Calculated properties

Formula; Case; Functional; Remark; Result
solid Os(cod)(C7H7F) (C7H7F has SMILES Cc1ccc(F)cc1); molecular crystal, space group P21/c, 4 formula units per primitive cell, hypothetical packing copied from the Ru analogue, an ordered model of a disordered crystal; PBE0-D4//rev-vdW-DF2; "the same calculation in rev-vdW-DF2 missed its lab check on differences between like compounds; melting and decomposition are ignored; this method overstates metal-organics' vapor pressures, on average over tenfold"; "log10 of the vapor pressure in Pa (25 °C) -0.2; log10 of the vapor pressure in Pa (75 °C) 2.2; log10 of the vapor pressure in Pa (125 °C) 3.9; log10 of the vapor pressure in Pa (175 °C) 5.3; sublimation temperature at a vapor pressure of 1 Torr 346 K"
solid Dy(thd)3(bipy); molecular crystal, space group P-1, 2 formula units per primitive cell; PBE0-D4//rev-vdW-DF2; "the same calculation in rev-vdW-DF2 missed its lab check on differences between like compounds; melting and decomposition are ignored; this method overstates metal-organics' vapor pressures, on average over tenfold"; "log10 of the vapor pressure in Pa (25 °C) -6.9; log10 of the vapor pressure in Pa (175 °C) 3.1; log10 of the vapor pressure in Pa (225 °C) 5.0; log10 of the vapor pressure in Pa (275 °C) 6.6; sublimation temperature at a vapor pressure of 1 Torr 428 K"
solid Ag2(thd)2(PEt3)2; molecular solid, space group: P1̄, formula units per primitive cell: 2; rev-vdW-DF2; "this method missed its lab check on differences between like compounds; melting and decomposition are ignored; this method overstates metal-organics' vapor pressures, on average over tenfold; a very soft mode may overstate the entropy and pressure; this functional's sublimation energies depend on the pseudopotentials"; "log10 of the vapor pressure in Pa (25 °C) -6.7; log10 of the vapor pressure in Pa (125 °C) -0.2; log10 of the vapor pressure in Pa (175 °C) 1.9; log10 of the vapor pressure in Pa (225 °C) 3.6; sublimation temperature at a vapor pressure of 1 Torr 454 K"
solid Al2Mg(acac)4(OiPr)4; molecular crystal, space group Ccce, 2 formula units per primitive cell; rev-vdW-DF2; "this method missed its lab check on differences between like compounds; melting and decomposition are ignored; this method overstates metal-organics' vapor pressures, on average over tenfold; this functional's sublimation energies depend on the pseudopotentials"; "log10 of the vapor pressure in Pa (25 °C) -11.9; log10 of the vapor pressure in Pa (200 °C) 0.2; log10 of the vapor pressure in Pa (250 °C) 2.2; log10 of the vapor pressure in Pa (300 °C) 3.8; sublimation temperature at a vapor pressure of 1 Torr 522 K"